First-principles data

rev-vdW-DF2 predicts that MoO2Br adsorbed on Mo(111) has a shortest adsorbate-surface Mo-Mo bond length of 2.49 angstrom, a minimum bond length from adsorbed-species bromine to surface molybdenum of 2.53 angstrom, a minimum bond length from adsorbed-species oxygen to surface molybdenum of 2.02 angstrom, a Mo–Br bond length in the adsorbate of 2.75 angstrom and a Mo–O bond length in the adsorbate of 2.00 angstrom.